We ran r2SCAN on PdGa<sub>4</sub>Al (I4/mcm, #140) (remark: metallic, and in good metals electrons carry most of the heat) and found that its bulk/shear modulus ratio is 1.85, its longitudinal acoustic velocity is 4.88 km s⁻¹, its transverse sound velocity is 2.73 km s⁻¹, its v<sub>m</sub> is 3.04 km s⁻¹, its T<sub>D</sub> is 353 K and its minimal lattice thermal conductivity (k<sub>min</sub>) is 0.88 W m-1 K-1.
When Ca<sub>6</sub>RhPd<sub>5</sub> (Cmmm, #65) is calculated with r2SCAN (remark: metallic, and in good metals electrons carry most of the heat), the bulk/shear modulus ratio is 3.48, the longitudinal acoustic velocity is 3.92 km s⁻¹, the transverse sound velocity is 1.79 km s⁻¹, the v<sub>m</sub> is 2.01 km s⁻¹, the T<sub>D</sub> is 217 K and the minimal lattice thermal conductivity (k<sub>min</sub>) is 0.55 W m-1 K-1.
We ran r2SCAN+U on BaTi<sub>4</sub>O<sub>6</sub> (Pmm2, #25) and found that its bulk/shear modulus ratio is 1.77, its longitudinal acoustic velocity is 7.62 km s⁻¹, its transverse sound velocity is 4.33 km s⁻¹, its v<sub>m</sub> is 4.81 km s⁻¹, its T<sub>D</sub> is 622 K and its minimal lattice thermal conductivity (k<sub>min</sub>) is 1.7 W m-1 K-1.
We ran r2SCAN+U on LiMoO<sub>2</sub> (R-3m, #166) and found that its bulk/shear modulus ratio is 2.77, its longitudinal acoustic velocity is 5.21 km s⁻¹, its transverse sound velocity is 2.57 km s⁻¹, its v<sub>m</sub> is 2.89 km s⁻¹, its T<sub>D</sub> is 397 K and its minimal lattice thermal conductivity (k<sub>min</sub>) is 1.2 W m-1 K-1.
When Ca<sub>5</sub>MgIn<sub>6</sub> (Immm, #71) is calculated with r2SCAN (remark: metallic, and in good metals electrons carry most of the heat), the bulk/shear modulus ratio is 1.87, the longitudinal acoustic velocity is 3.78 km s⁻¹, the transverse sound velocity is 2.11 km s⁻¹, the v<sub>m</sub> is 2.35 km s⁻¹, the T<sub>D</sub> is 232 K and the minimal lattice thermal conductivity (k<sub>min</sub>) is 0.49 W m-1 K-1.
When Ta2V3Al (R-3m) is calculated with r2SCAN (remark: metallic, and in good metals electrons carry most of the heat), the bulk/shear modulus ratio is 2.49, the longitudinal acoustic velocity is 5.45 km s⁻¹, the transverse sound velocity is 2.79 km s⁻¹, the v<sub>m</sub> is 3.12 km s⁻¹, the T<sub>D</sub> is 377 K and the minimal lattice thermal conductivity (k<sub>min</sub>) is 1.0 W m-1 K-1.
When Pd<sub>3</sub>Pt<sub>2</sub>Ga<sub>2</sub> (C2/m, #12) is calculated with r2SCAN (remark: metallic, and in good metals electrons carry most of the heat), the bulk/shear modulus ratio is 5.16, the longitudinal acoustic velocity is 4.06 km s⁻¹, the transverse sound velocity is 1.60 km s⁻¹, the v<sub>m</sub> is 1.81 km s⁻¹, the T<sub>D</sub> is 219 K and the minimal lattice thermal conductivity (k<sub>min</sub>) is 0.67 W m-1 K-1.
When Li3Sr2TaN4 (Pnnm) is calculated with r2SCAN, the bulk/shear modulus ratio is 1.68, the longitudinal acoustic velocity is 5.61 km s⁻¹, the transverse sound velocity is 3.23 km s⁻¹, the v<sub>m</sub> is 3.59 km s⁻¹, the T<sub>D</sub> is 447 K and the minimal lattice thermal conductivity (k<sub>min</sub>) is 1.2 W m-1 K-1.
When Ti<sub>8</sub>PdSn<sub>2</sub> (C2/m, #12) is calculated with r2SCAN (remark: metallic, and in good metals electrons carry most of the heat), the bulk/shear modulus ratio is 2.51, the longitudinal acoustic velocity is 5.35 km s⁻¹, the transverse sound velocity is 2.73 km s⁻¹, the v<sub>m</sub> is 3.05 km s⁻¹, the T<sub>D</sub> is 349 K and the minimal lattice thermal conductivity (k<sub>min</sub>) is 0.89 W m-1 K-1.
We ran r2SCAN on CaNi5As2 (Immm) (remark: metallic, and in good metals electrons carry most of the heat) and found that its bulk/shear modulus ratio is 2.33, its longitudinal acoustic velocity is 5.44 km s⁻¹, its transverse sound velocity is 2.84 km s⁻¹, its v<sub>m</sub> is 3.18 km s⁻¹, its T<sub>D</sub> is 393 K and its minimal lattice thermal conductivity (k<sub>min</sub>) is 1.1 W m-1 K-1.
When Ti5ZnAl2 (I4/mmm) is calculated with r2SCAN (remark: metallic, and in good metals electrons carry most of the heat), the bulk/shear modulus ratio is 1.60, the longitudinal acoustic velocity is 6.00 km s⁻¹, the transverse sound velocity is 3.51 km s⁻¹, the v<sub>m</sub> is 3.89 km s⁻¹, the T<sub>D</sub> is 459 K and the minimal lattice thermal conductivity (k<sub>min</sub>) is 1.1 W m-1 K-1.
We ran r2SCAN on Ca<sub>2</sub>Rh<sub>4</sub>ZnSb<sub>3</sub> (P-4m2, #115) (remark: metallic, and in good metals electrons carry most of the heat) and found that its bulk/shear modulus ratio is 3.76, its longitudinal acoustic velocity is 4.48 km s⁻¹, its transverse sound velocity is 1.98 km s⁻¹, its v<sub>m</sub> is 2.24 km s⁻¹, its T<sub>D</sub> is 245 K and its minimal lattice thermal conductivity (k<sub>min</sub>) is 0.63 W m-1 K-1.
We ran r2SCAN on RhSn (Pnma, #62) (remark: metallic, and in good metals electrons carry most of the heat) and found that its bulk/shear modulus ratio is 2.67, its longitudinal acoustic velocity is 4.46 km s⁻¹, its transverse sound velocity is 2.23 km s⁻¹, its v<sub>m</sub> is 2.50 km s⁻¹, its T<sub>D</sub> is 280 K and its minimal lattice thermal conductivity (k<sub>min</sub>) is 0.70 W m-1 K-1.
We ran r2SCAN on Cu3Ga2(SeO3)6 (P21/c) and found that its bulk/shear modulus ratio is 1.92, its longitudinal acoustic velocity is 4.65 km s⁻¹, its transverse sound velocity is 2.58 km s⁻¹, its v<sub>m</sub> is 2.87 km s⁻¹, its T<sub>D</sub> is 363 K and its minimal lattice thermal conductivity (k<sub>min</sub>) is 0.98 W m-1 K-1.
We ran r2SCAN on Ti2PdAu (P4/mmm) (remark: metallic, and in good metals electrons carry most of the heat) and found that its bulk/shear modulus ratio is 2.64, its longitudinal acoustic velocity is 4.77 km s⁻¹, its transverse sound velocity is 2.39 km s⁻¹, its v<sub>m</sub> is 2.68 km s⁻¹, its T<sub>D</sub> is 317 K and its minimal lattice thermal conductivity (k<sub>min</sub>) is 0.83 W m-1 K-1.
When MnSiB (P2<sub>1</sub>/m, #11) is calculated with r2SCAN, the bulk/shear modulus ratio is 1.32, the longitudinal acoustic velocity is 8.94 km s⁻¹, the transverse sound velocity is 5.49 km s⁻¹, the v<sub>m</sub> is 6.06 km s⁻¹, the T<sub>D</sub> is 842 K and the minimal lattice thermal conductivity (k<sub>min</sub>) is 2.4 W m-1 K-1.